DFT results

According to r²SCAN with HSE06 band edges, an oxygen atom occupying a phosphorus lattice site in CuAu-ordered GaAs0.5P0.5 (remark: further charges may be stable) has a 0–0 transition energy for hole capture starting from charge state -1 of 0.98 eV, a Franck-Condon shift dFC for capture of a hole by a center of charge -1 of 0.69 eV, a ⟨ħω⟩ (h⁺ capture, initial q = -1) of 17 meV, a lower-bound Huang-Rhys factor for capture of a hole by the defect with charge -1 of 40.8 and a classical barrier for nonradiative hole capture in charge state -1 of 0.03 eV.